Calculations on a surface Hf atom (bonded to 6 O, and to Cl of the adsorbate; 1.2 Å below the adsorbate-free surface's top heavy atom; one of 2 alike) beside reacted BCl3 (split into BCl2 (on Hf and O) and Cl (on Hf)) on bare (001) surface of monoclinic HfO2 (0.95 nm⁻² coverage) with PBEsol ΔSCF on r²SCAN+rVV10 geometries (remark: its lab check passed, but had no case like this; the surface is metastable, as it has a lower form; other products may be lower; less sure for a transition metal in a compound) yield a Hf 4f7/2 BE shift from the substrate signal of 0.09 eV.

Calculations on a Hf atom (in Cl3H2HfO3Ti; bonded to 3 O, and to 2 O of the surface) of the adsorbed product of the step Hf-O-H* + TiCl4 → Hf-O-TiCl3* + HCl (earlier: HfCl4 binds at O-H and loses Cl as HCl, then H2O replaces the grafted group's Cl with OH, releasing HCl (three times)) on α-cristobalite SiO2(101) with 4.9 single silanols per nm² (coverage 0.61 per nm²) with r²SCAN ΔSCF on r²SCAN+rVV10 geometries (remark: not checked against measurements; the product may have lower forms; less sure for a transition metal in a compound) yield a ΔBE(Hf 4f7/2) vs. gas-phase HfCl4 (reference Hf bonded to 4 Cl) of -1.10 eV, an initial-state contribution to the Hf 4f7/2 core-level shift relative to Hf bonded to 4 Cl in gas-phase HfCl4 of -0.70 eV and a final-state effect on the Hf 4f7/2 core-electron binding energy shift from Hf bonded to 4 Cl in gaseous HfCl4 of -0.40 eV.